DFT results

dissociation of adsorbed SiCl3I into SiCl3* and I* on Si-terminated t-MoSi2(112) (tetragonal); harmonic transition-state theory on r2SCAN+rVV10//rev-vdW-DF2 (remark: the same calculation in rev-vdW-DF2 missed its lab check on barriers); decadic logarithm of the forward rate coefficient in s⁻¹ at 200 °C 7.2; decadic logarithm of the forward rate coefficient in s⁻¹ at 300 °C 8.2; decadic logarithm of the forward rate coefficient in s⁻¹ at 400 °C 8.8; base-10 logarithm of the per-site reverse rate constant in s⁻¹ at 300 °C and unit coverages -6.9; common logarithm of the reaction probability per molecule striking the surface from the gas at 300 °C -4.3